Calculated properties

Calculations on an O atom (bonded to 4 In; 3.29 Å from the defect) at an O vacancy holding one H (charge +1; as H on metal; the missing O was bonded to 3 In; nearest metals In at 2.1 Å, In at 2.3 Å, In at 3.1 Å, In at 3.7 Å and In at 3.9 Å) in a-In2O3 with LAK on r2SCAN geometries (remark: such values missed their lab check; a learned potential made the glass; includes a lasting rearrangement of the glass) yield a ¹⁷O NMR quadrupolar coupling parameter C_Q of -2.26 MHz.
Calculations on Al self-diffusion along the Σ9 (221)[1-10] symmetric tilt grain boundary in fcc Al with DFT-r2SCAN (remark: this method missed its lab check) yield an Em of the Al vacancy along [1-10] of 0.37 eV, an Em of the Al vacancy along [11-4] of 0.37 eV, an Em of the Al self-interstitial along [1-10] of 0.37 eV and an Em of the Al self-interstitial along [11-4] of 0.45 eV.
With r2SCAN with HSE06 band edges, we obtain for W_i in m-ZrO2 (remark: a lower state may be missing; spin-orbit coupling matters here, and is left out; less sure for a partly filled d or f shell; the host's gap may be too narrow) a (3+/2+) level relative to the valence band maximum of 3.13 eV, a (3+/2+) level's depth below the conduction band minimum of 2.08 eV, a (2+/+) level relative to the valence band maximum of 3.62 eV, a (2+/+) level's depth below the conduction band minimum of 1.59 eV, a (+/0) level relative to the valence band maximum of 4.14 eV and a donor ionization energy (+/0) of 1.07 eV.
With RPBE-D3//r2SCAN+rVV10, we obtain for iPrOH adsorbed on Si(100)-(2×1), with one H on each dimer atom (coverage 0.85 per nm², intact) (remark: not checked against measurements) an E_ads (negative for stable adsorption) of -0.29 eV.
Calculations on the gas-phase reaction InCl2(OEt) → InCl2(OH) + C2H4 with transition-state theory on ωB97M(2)//PBE0-D3(BJ) (remark: not checked against measurements) yield a log10 k_uni (s⁻¹) in the high-pressure limit at 200 °C of -14.6, a log10 k_uni (s⁻¹) in the high-pressure limit at 300 °C of -9.7 and a log10 k_uni (s⁻¹) in the high-pressure limit at 400 °C of -6.2.
With DFT-PBEsol, we obtain for Cu_4/α-cristobalite SiO2(101) with 4.9 single Si–OH groups per nm² (lowest form found, unreacted with the surface) (remark: the same calculation in r2SCAN+rVV10 missed its lab check; may include a change of the surface itself; the flat form isn't level) an energy to remove one atom from the cluster as an isolated adatom of 2.24 eV.
Calculations on the conversion of surface-bound Al(CH3)3Cl and RhCl2 into surface-bound Al(CH3)2Cl and Rh(CH3)Cl2 on Rh(111) with harmonic transition-state theory on RPBE//rev-vdW-DF2 (remark: only an estimate, as no saddle converged; further bonds break past the saddle) yield a common logarithm of the rate constant of the back reaction in s⁻¹ per site, at 300 °C and unit coverages of 3.3.
Calculations on wurtzite AlN co-doped with Zn (6.25% of cation sites) and Mo (2.08% of cation sites) (stress-free, one quasi-random Al44Zn3MoN48 cell, lowest unconstrained path found for polarization reversal in 48 formula units) with DFT-PBEsol (remark: not checked against measurements) yield a ΔEsw (switching barrier) of 79.8 meV per formula unit.
Calculations on the gas-phase dissociation InEt(hmds) → In(hmds) + C2H5 (hmds: bis(trimethylsilyl)amido) with B2GP-PLYP-D3(BJ)//ωB97X-D3(BJ) (remark: not checked against measurements) yield a bond cleavage energy at 0 K of 0.43 eV.
Calculations on a free-standing 3.07 nm thick (111) film of CoSi2 (Fm-3m) (30 atomic layers, both faces Si-terminated and cut 0.77 Å above the next Co layer, with 8.2 H atoms/nm² adsorbed in an ordered layer on the top face) with DFT-r2SCAN (remark: this method missed its lab check on elements' work functions) yield an average work function of the top and bottom surfaces of 4.72 eV.
With r2SCAN+rVV10, we obtain for the reaction P-O + HF → P-F + H-O of one molecule with one P-O bond in Si32P4O74 model of phosphosilicate glass with one phosphorus atom per eight silicon atoms (at one 1.57 Å bond picked as typical, with the attacked P bonded to 4 O, and the leaving O to 1 P and 1 Si at an angle of 132° to the bond, with the molecule beside it, before it reacts) (remark: the glass is a bond-switching model) a net charge on the attacked P by Bader partitioning of 3.78 e, a net atomic charge of the leaving O from Bader analysis of -1.59 e, a partial charge (Bader) on the molecule's F of -0.82 e and an atoms-in-molecules (AIM) net charge of the transferred hydrogen of 0.75 e.
With CCSD(T)-corrected RPA+rSE//r2SCAN+rVV10, we obtain for HCl adsorbed on amorphous Si3N4 (NH2: 4.3 nm⁻², NH: 4.3 nm⁻²) (coverage 0.86 per nm², intact) (remark: not checked against measurements; one small patch, and a learned potential made the glass; the surface is metastable, as it has a lower form; at best metastable, as a reacted form is lower in r2SCAN+rVV10) an E_ads (negative for stable adsorption) of -0.22 eV.
Calculations on EtNH2 adsorbed on amorphous Al2O3 with 7.2 OH per nm² (coverage 0.90 per nm², intact) with RPBE-D3//r2SCAN+rVV10 (remark: not checked against measurements; one small patch, and a learned potential made the glass; the surface is metastable, as it has a lower form) yield an E_ads (negative for stable adsorption) of -1.37 eV.
Calculations on the gas-phase ion-pair formation e⁻ + LaMe → La⁺ + CH3⁻ + e⁻ with ωB97M-V//ωB97X-D3(BJ) (remark: not checked against measurements; an atom's spin-orbit lowering may be too small) yield a 0 K thermochemical threshold energy of 8.11 eV.
Calculations on the reaction 2 MoOF4(g) + 6 HI(g) → Mo(s) + MoO2F2(g) + 3 I2(g) + 6 HF(g) with r2SCAN+rVV10//rev-vdW-DF2 (remark: this method missed its lab check, putting depositions too far uphill) yield an electronic energy of reaction of 2.55 eV, a reaction Gibbs energy at 200 °C with all gaseous species at partial pressures of 1 bar of 1.74 eV, a reaction Gibbs energy at 300 °C with all gaseous species at partial pressures of 1 bar of 1.48 eV and a reaction Gibbs energy at 400 °C with all gaseous species at partial pressures of 1 bar of 1.22 eV.
Calculations on TiO2 in the rutile structure ((110) film strained 50% of the way to the lattice of RuO2, space group Cmm2, the ideal rutile cell's axes a ≤ b) with PBEsol on r2SCAN+rVV10 geometries (remark: this method missed its lab check) yield an electronic contribution to the permittivity along a of 7.60, a high-frequency dielectric constant along b of 7.60 and a high-frequency dielectric constant along c of 8.67.
Calculations on the gas-phase reaction Zr(CH3O)(MeCp)2(CH3) → Zr(CH3O)(MeCp)(CH3) + MeCp with rev-vdW-DF2//PBE0-D3(BJ) (remark: not checked against measurements) yield a molar reaction enthalpy at 298 K of 369.2 kJ/mol.
With optB88-vdW on rev-vdW-DF2 geometries, we obtain for an ordered monolayer of the sulfonic acid C12H26O3S (R-SO3H → RSO3* + ½ H2, R = dodecyl) on bare Cu(100) (3.94 molecules per nm², 1 per cell) (remark: not checked against measurements) an energy of reaction per attached molecule starting from the unfunctionalised substrate and the gas (negative if downhill) of -2.77 eV.
With optB88-vdW//r2SCAN+rVV10, we obtain for the reaction O-H* + Ru(EtCp)2 → O-Ru(EtCp)* + EtCpH (Ru(EtCp)2 = bis(ethylcyclopentadienyl)ruthenium) on amorphous InGaZnO4 with 6.9 OH/nm² (1.16 nm² cell) (remark: not checked against measurements; one patch of a glass that a learned potential made; the slab has a lower form) a reaction energy to the adsorbed products, relative to the separated reactants of -0.35 eV, a ΔE_rxn (separated reactants → separated products) of 1.45 eV, a reaction energy from the separated reactants to the separated products, with the surface annealed of 1.17 eV and a ΔE_des (gaseous product) of 1.80 eV.
Calculations on one Mo atom on suspended single-layer 1H-MoS2 with one O substituting for S on the upper side with r2SCAN+rVV10 (remark: not checked against measurements; assumes that the spin changes freely) yield a penetration barrier through the sheet from the most stable site of 3.42 eV.
Calculations on the mean spectrum of 32 random O atoms in In-Ga-Zn oxide (amorphous, 3:1:2 metal atomic ratio) (defect-free, 1 eV broadening, energy scale calibrated to ZnO's measured peak) with LAK with a full core hole on r2SCAN geometries (remark: such values missed their lab check; a learned potential made the glass) yield an E_onset (O K-edge, σ = 0.25 Mb) of 531.63 eV, an O K-edge XAS intensity-weighted average energy (IWAE, 528–548 eV) of 538.41 eV and an O K-edge NEXAFS peak energy (sole peak) of 533.9 eV.
With ωB97M-V//r2SCAN+rVV10, we obtain for H2 adsorbed on a bare MgO(100) slab (coverage 0.71 per nm², intact) an E_ads (negative for stable adsorption) of -0.09 eV.
With r2SCAN+rVV10, we obtain for a free-standing (-101) film of 8 cation layers cut from monoclinic (P21/c) Hf0.5Zr0.5O2 (Hf and Zr in alternate planes, with 3 H2O taken up on each face per 35 Å² cell) (remark: not checked against measurements) an average surface M–O_3c bond length of 2.09 Å, an average net atomic charge (Bader) of surface oxygen with 3 cation neighbors of -1.30 e, an average M–OH bond length for surface OH coordinated to 1 cation of 2.11 Å, a mean Bader charge qB of surface OH ligands bound to 1 metal centre of -0.68 e, an average bond length d_avg between surface OH and its 2 coordinating cations of 2.13 Å and an avg. OH Bader charge (at the surface, bound to 2 cations) of -0.68 e.
With DFT-r2SCAN, we obtain for an In atom (with a share of the trapped electrons; neighbours O at 2.16, 2.23, 2.37 and 2.38 Å; nearest metal In at 2.97 Å; 3.39 Å from the defect) at interstitial H (charge -1; as a hydroxyl; nearest metals In at 2.4 Å, Zn at 2.6 Å, In at 2.8 Å, In at 2.8 Å and In at 3.1 Å) in In-Ga-Zn oxide (amorphous, 4:1:1 metal atomic ratio) (remark: not checked against measurements; a learned potential made the glass; metals trap two of the electrons, and in HSE06 such forms are almost never as stable as charge +1; includes a lasting rearrangement of the glass; without the cell's charged background, about 0.2 eV higher per unit of positive charge; with the core hole its sign may differ) an In 1s XPS binding energy shift (initial-state approximation) referenced to the mean of all In sites in the defect-free film of 0.36 eV and an In 1s binding energy shift in the initial-state approximation, relative to the same atom without the defect of 0.32 eV.